First-principles data

| formula | symmetry | system | theory | remark | result |
|---|---|---|---|---|---|
| Na3OCl | Pm-3m | N on O's site | r2SCAN with HSE06 band edges | - | transition level above valence band (+1/0) 1.18 eV; transition level below conduction band (+1/0) 2.40 eV; transition level above valence band (0/-1) 2.96 eV; transition level below conduction band (0/-1) 0.62 eV |
| RhSbS3 | Pnma | Rh self-interstitial (Rh_i) | r2SCAN with HSE06 band edges | further charges may be stable | transition level above valence band (+3/+2) 0.41 eV; transition level below conduction band (+3/+2) 0.83 eV; transition level above valence band (+2/0) 0.59 eV; transition level below conduction band (+2/0) 0.66 eV; transition level above valence band (0/-1) 0.69 eV; transition level below conduction band (0/-1) 0.56 eV |
| SrLaGaO4 | I4mm | N on O's site, site 4b at 0 0.5 0.15 | HSE06 | further charges may be stable | transition level above valence band (0/-1) 1.93 eV; transition level below conduction band (0/-1) 2.85 eV |
| Ge3SiO8 | P3221 | O self-interstitial (O_i) | HSE06 | - | transition level above valence band (-1/-2) 4.29 eV; transition level below conduction band (-1/-2) 1.65 eV |
| Hg2GeO4 | Fddd | interstitial H | DD-RSH-CAM | - | transition level above valence band (+1/0) 3.13 eV; transition level below conduction band (+1/0) 0.04 eV |
| C | Fd-3m | O on C's site next to S on C's site | r2SCAN | O_C–S_C(0) has rearranged away from the named sites | transition level above valence band (+1/0) 1.23 eV |
| hexagonal BN | - | Sb-on-B substitution (Sb_B) | r2SCAN+rVV10 with HSE06 band edges | - | transition level above valence band (+2/+1) 0.15 eV; transition level below conduction band (+2/+1) 5.37 eV; transition level above valence band (+1/0) 0.70 eV; transition level below conduction band (+1/0) 4.82 eV; transition level above valence band (0/-2) 4.82 eV; transition level below conduction band (0/-2) 0.70 eV |
| PtSnTe | Pca21 | N-on-Te substitution (N_Te) | r2SCAN with HSE06 band edges | further charges may be stable | transition level above valence band (+1/-1) 0.03 eV; transition level below conduction band (+1/-1) 0.13 eV |
| Sc2S3 | C2/m | Sc vacancy defect (Vac_Sc), 2d site at (0, 0.5, 0.5) | r2SCAN with HSE06 band edges | - | transition level above valence band (+1/-1) 0.68 eV; transition level below conduction band (+1/-1) 1.24 eV; transition level above valence band (-1/-3) 0.70 eV; transition level below conduction band (-1/-3) 1.21 eV |
| stannite Cu2HgGeS4 | I-42m | Cu vacancy defect (Vac_Cu) | DD-RSH-CAM | - | transition level above valence band (0/-1) 0.04 eV; transition level below conduction band (0/-1) 1.41 eV |
| cinnabar (HgS) | P3221 | Dy-on-Hg substitution (Dy_Hg) | HSE06 | 4f levels left out | transition level above valence band (+1/-1) 2.15 eV; transition level below conduction band (+1/-1) 0.15 eV |
| Ag2MgGeO4 | I-4 | F-on-O substitution (F_O) | HSE06 | - | transition level above valence band (+1/0) 1.93 eV; transition level below conduction band (+1/0) 0.05 eV |